First-principles data

Within RPBE//rev-vdW-DF2, Al(CH3)2_ads + WOF4_ads → Al(CH3)2F_ads + WOF3_ads over W(110) (remark: this method puts whole depositions too far uphill; a bond is so stretched that an adsorbate may be little more than its pieces) is found to have an energy of reaction with all species adsorbed separately of -1.13 eV. H2O adsorbed on a full inhibitor layer of 3-hexyne (bound by hexyne + H* → C6H11*; 2.7 per nm²) on a-TiO2 slab with 4.1 surface OH per nm² (1.46 nm² cell) was studied in transition-state theory on optB88-vdW//r²SCAN+rVV10 (remark: r2SCAN+rVV10 missed its lab check on layers' densities and losses; one patch of a glass that a learned potential made), where its Arrhenius activation energy Ea,des for desorption of the intact molecule, T = 250 °C equals 0.69 eV, its log10(k_des/s⁻¹) for molecular desorption at 150 °C equals 8.1, its log10(k_des/s⁻¹) for molecular desorption at 250 °C equals 9.6, its log10(k_des/s⁻¹) for molecular desorption at 350 °C equals 10.7 and its log10(k_des/s⁻¹) for molecular desorption at 450 °C equals 11.4. Within r²SCAN with half a core hole, an O atom (neighbours Ga at 1.86 Å (which has 4 O), Ga at 1.90 Å (4 O), In at 2.14 Å (6 O)) in amorphous oxide of In and Ga in the atomic ratio 3:1 (defect-free, quenched sample 1, 1 eV broadening, energy scale calibrated to ZnO's measured peak) (remark: not checked against measurements; a learned potential made the glass) is found to have a maximum cross-section σ_max of the 1st of 2 O K-edge absorption peaks of 1.24 Mb and an O K-edge XAS peak cross-section (peak 2 of 2) of 0.99 Mb. Cl on C's site in 4H-SiC (space group P63mc) (4H polytype, charge +2, spin 1/2, on the hexagonal site of C, about Cs symmetry, nucleus: C with 4 Si at 1.88 to 1.89 Å, 4.38 Å from the atom with the most spin, mean of 3 alike) was studied in HSE, where its ¹³C isotropic hyperfine parameter a_iso equals 23.2 MHz, its b(¹³C) (where A∥ = a + 2b) equals 1.25 MHz, its site spin magnetisation (Voronoi-cell integration) equals 0.014 electrons, its local s-channel spin population (PAW-sphere projection) equals 0.003 electrons and its l = 1 component of the spin population in the atom's PAW sphere equals 0.006 electrons. Within r²SCAN, an H atom (of a hydroxyl; nearest O at 0.983 and 1.80 Å; its O has Ga at 2.02 Å (which has 5 O), In at 2.28 Å (6 O), In at 2.33 Å (5 O)) at interstitial H (charge +1; as a hydroxyl; nearest metals In at 2.5 Å, In at 2.7 Å, In at 2.7 Å, Ga at 2.7 Å and Ga at 2.8 Å) in InGaZnO4 (amorphous) (remark: such values missed their lab check, which had only other elements; a learned potential made the glass) is found to have a ²H NMR quadrupolar coupling parameter C_Q of 0.240 MHz and a η (EFG) of 0.07. the aqueous complexation of [Mn(NH3)(H2O)6]²⁺ by NH3 yielding [Mn(NH3)2(H2O)4]²⁺ + 2 H2O was studied in PBE0-D3(BJ)/SMD//B3LYP-D4 with no outer waters (remark: the same calculation in ωB97M-V/SMD missed its lab check; the method's mean absolute error on like measurements is 8.8 log units), where its log10 of the complex formation constant at 25 °C equals 8.9. the reaction NiCp2(g) + Si2H6(g) → NiSi2(s) + 2 CpH(g) + 2 H2(g) was studied in optB88-vdW//rev-vdW-DF2 (remark: this method missed its lab check, putting depositions too far uphill), where its ΔEel for the reaction equals -2.17 eV, its ΔG_rxn (200 °C, each gas at 1 bar) equals -3.14 eV, its ΔG_rxn (300 °C, each gas at 1 bar) equals -3.35 eV and its ΔG_rxn (400 °C, each gas at 1 bar) equals -3.56 eV. gaseous Mo(O)Me (name: methyloxomolybdenum) was studied in B2GP-PLYP-D3(BJ)//ωB97X-D3(BJ) (remark: not checked against measurements; a ground state's spin is unsure; spin-contaminated), where its electron affinity (adiabatic) equals 0.98 eV and its anion vertical detachment energy equals 0.96 eV. a shorted capacitor of polar (Pca21) Hf0.5Zr0.5O2 (001) between Ti-ended TiN(111) electrodes (8 cation planes thick, ordered alloy, rock-salt TiN strained to fit the film, abrupt single-domain model, polarization counted from cubic fluorite, with 1/2 O removed for each outermost cation at its top interface, polarized away from the top interface) was studied in PBEsol on r²SCAN+rVV10 geometries (remark: not checked against measurements; the film became distorted at an interface; the reference film became distorted at an interface; includes any change in the interface's reconstruction), where its formation energy of the O-deficient interface from the stoichiometric one, referenced to O2 at 0 K without correction equals 5.29 eV per O removed. Within r²SCAN ΔSCF, the Si-N pair (Si(Hf)–N(i)) in m-hafnium oxide (charge -1, on the O site with 4 Hf at 2.14 to 2.25 Å, atom: N with 1 O at 1.45 Å, 1 Si at 1.76 Å and 2 Hf at 2.22 to 2.57 Å, part of the defect) (remark: such values missed their lab check) is found to have a N 1s core-level binding energy shift relative to substitutional N on the O site in charge state -1 of 2.66 eV, an initial-state N 1s binding-energy shift with respect to the N_O defect with charge -1 of 2.27 eV and a final-state contribution to the N 1s core-level shift relative to N on the O site in charge state -1 of 0.39 eV. Within ωB97M-V//ωB97X-D3(BJ), the gas-phase conversion of Co(CH2CHCH2)(CO)3 to Co(NH2NH)(CO)3 via protonolysis by N2H4 with release of CH3CHCH2 is found to have an Eckart tunnelling factor κ at 100 °C for the highest TS of 4.1, an Eckart tunnelling factor κ at 200 °C for the highest TS of 2.3, an Eckart tunnelling factor κ at 300 °C for the highest TS of 1.7 and an Eckart tunnelling factor κ at 400 °C for the highest TS of 1.5. Within r²SCAN+rVV10, polar orthorhombic (space group No. 29) HfO2 co-substituted with Al (12.5% of cation sites) and Ti (6.25% of cation sites) plus compensating O-site vacancies (3.12% of O sites) (stress-free, one quasi-random Hf26Al4Ti2O62 cell) (remark: the polar phase is strongly distorted) is found to have a mean Al charge state from Bader partitioning, positive for electron loss of 2.59 e, a mean Hf charge state from Bader partitioning, positive for electron loss of 2.72 e, a mean Ti charge state from Bader partitioning, positive for electron loss of 2.34 e and a mean O charge state from Bader partitioning, positive for electron loss of -1.39 e.